Crystal, Symmetry, Case, Theory, Remark, E_surf [J/m^2], experiment
Co2GeSi, P21, "(100) surface, 8.9 Å film", DFT-PBE, doubtful: it includes the strain energy of another functional's geometry, 1.36, -
alpha-WSi₂, -, "(001) surface plane, 3.9 Å film", DFT-r2SCAN, doubtful: it includes the strain energy of another functional's geometry, 2.58, -
Mg2SnZnO4, I4mm, "(110) surface, 6.5 Å film", DFT-PBEsol, -, 0.47, -
AlIn₅As₆, "Cm, No. 8", "(010) surface plane, 12.7 Å film", DFT-PBE, doubtful: it includes the strain energy of another functional's geometry, 0.46, -
YScInN₃, "I4mm, No. 107", "(110) surface plane, 4.7 Å film", DFT-PBEsol, -, 0.98, -
Pd₄GeSi, "C2/m, No. 12", "(100) surface plane, 13.2 Å film", PET-OMAD-S (machine-learned potential), doubtful, 1.15, -
wurtzite AlAs, -, "(10-10) surface plane, 14.0 Å film", DFT (LDA), doubtful: it includes the strain energy of another functional's geometry, 0.78, -
PdNiSeTe, "P3m1, No. 156", "(11-20) surface plane, 7.9 Å film", DFT (LDA), doubtful: it includes the strain energy of another functional's geometry, 0.67, -
ε-Ag3Sn, Pmmn, "(100) surface, 7.3 Å film", r2SCAN+D3(BJ)+SOC, doubtful: it includes the strain energy of another functional's geometry, 1.03, -
NiFe, "C2, No. 5", "(100) surface plane, 6.0 Å film", PET-OMat-S (machine-learned potential), -, 2.03, -
AlTaO₄, "P2/c, No. 13", "(001) surface plane, 4.9 Å film", DFT-PBE, -, 1.22, -
In₂CO, "P3m1, No. 156", "(11-20) surface plane, 7.4 Å film", DFT-PBEsol, doubtful: it includes the strain energy of another functional's geometry, 1.05, -
α-Zr, "P6₃/mmc, No. 194", "(11-20) surface plane, 8.1 Å film", DFT-r2SCAN, doubtful: it includes the strain energy of another functional's geometry, 1.75, "Zr (α (hcp), P63/mmc): mean surface energy 1.9 J/m²"
K2Pb2Si2O7, P-3, "(10-10) surface, 5.0 Å film", DFT-PBE, -, 0.45, -
AuCuSn₂, "Pnnm, No. 58", "(010) surface plane, 10.9 Å film", PBE+D3, -, 0.95, -
Ca₂CuO₃, "Immm, No. 71", "(001) surface plane, 18.1 Å film", r2SCAN+D3(BJ), doubtful: it includes the strain energy of another functional's geometry, 1.18, -